Computed values

With HSE06, we obtain for Ca₆As₂PN (space group P2₁/c) a calculated band gap of 1.9 eV. With r2SCAN+rVV10, we obtain for yttrium tin selenide (Y₂SnSe) (space group R3̄m) an absorption of a small sphere in water (400 to 700 nm) of 17 μm²/μm³ and an absorption of a small sphere in water (700 to 1350 nm) of 8.0 μm²/μm³. Calculations on YScAu₄ intermetallic (space group P4/mmm) with r2SCAN yield a nearest neighbours (Au–Au) of 2.81 Å, a nearest neighbours (Sc–Au) of 2.90 Å and a nearest neighbours (Y–Au) of 3.00 Å. Calculations on lithium bismuth mercury sulfide (LiBiHg₂S₄) (space group I4̄2m) with r2SCAN+rVV10 yield an energy above hull of 108 meV/atom, a cohesive energy of 2.69 eV/atom, a density of 6.04 g/cm³ and a formation energy with spin-orbit coupling of -0.417 eV/atom. Calculations on Cs₃CdGe₂Br₉ (space group P3̄m1) with r2SCAN+rVV10 yield an electrons per atom (filled shells, Ge 4p) of 1.7, an electrons per atom (filled shells, Br 4p) of 5.5 and a band centre from the valence band top (filled shells, Br 4p) of -2.28 eV. With r2SCAN, we obtain for MgAu₄Al₂ intermetallic (space group P6₃/mmc) a quadrupole coupling size (Al) of 6.60 MHz and a highest NQR line (Al) of 1.98 MHz. Calculations on ScAg₆Zn₈ intermetallic (space group R3̄) with r2SCAN yield an electrons per atom (filled shells, Sc 3d) of 2.1, a band centre from the Fermi level (filled shells, Sc 3d) of -1.94 eV, an electrons per atom (filled shells, Ag 4d) of 9.8, a band centre from the Fermi level (filled shells, Ag 4d) of -5.25 eV, an electrons per atom (filled shells, Zn 3d) of 10 and a band centre from the Fermi level (filled shells, Zn 3d) of -7.76 eV. With r2SCAN, we obtain for copper zinc germanide (Cu₁₄ZnGe) (space group Amm2) a nearest neighbours (Cu–Cu) of 2.52 Å, a nearest neighbours (Cu–Ge) of 2.54 Å and a nearest neighbours (Cu–Zn) of 2.54 Å. Calculations on titanium ruthenium silicide (TiRuSi) (space group Pnma) with r2SCAN yield a sunlight absorbed by an opaque piece of 45 %, a daylight through a 10 nm film of 17 %, a width of hyperbolic range of 0.00 eV and a mean interband ε2 from 800 to 2500 nm of 33. With r2SCAN+U shifted to the HSE06 gap, we obtain for sodium lithium tungsten chloride (NaLiWCl₆) (space group P3̄1c) a refractive index at long wavelengths of 1.92, an electronic permittivity of 3.68, a refractive index at 589 nm of 2.01, a birefringence at long wavelengths of 0.021, a birefringence at 589 nm of 0.029 and an onset of direct absorption at 1 per μm of 1.58 eV. Calculations on scandium zirconium germanide (ScZrGe₂) (space group Amm2) with r2SCAN yield a bulk modulus of 113 GPa. With HSE06, we obtain for Sr₂InSn₂ intermetallic (space group C2/m) a calculated band gap with spin-orbit coupling of 0.00 eV. Calculations on EuPb₃ intermetallic (space group Pm3̄m) with r2SCAN yield a states at the Fermi level of 0.27 per eV per atom. Calculations on Ca₈N₄S (space group F4̄3m) with r2SCAN yield an electrons per atom (filled shells, N 2p) of 4.9, a band centre from the valence band top (filled shells, N 2p) of -1.87 eV, an electrons per atom (filled shells, S 3p) of 5.4 and a band centre from the valence band top (filled shells, S 3p) of -3.70 eV. Calculations on Rh₂PtSn intermetallic (space group P4/mmm) with r2SCAN yield a states at Fermi level with spin-orbit coupling of 0.77 per eV per atom. Calculations on zinc scandium aluminum oxide (Zn₃ScAlO₆) (space group R3m) with r2SCAN yield a field gradient Vzz (Sc) of 3.69 ×10²¹ V/m², a field gradient's asymmetry (Sc) of 0.00, a quadrupole coupling size (Sc) of 19.6 MHz, a highest NQR line (Sc) of 4.21 MHz, a field gradient Vzz (Al) of -2.04 ×10²¹ V/m² and a field gradient's asymmetry (Al) of 0.00.